Computed values

compound & symmetry & method & VRH shear modulus G [GPa] & Young's modulus (Voigt–Reuss–Hill average) [GPa] & isotropic Poisson ratio (VRH) \\
\hline
monoclinic Mo$_4$S$_4$SeTe$_3$ & Cm & SevenNet-l3i5+D3(BJ) (machine-learned potential) & 15.42 & 41.87 & 0.358 \\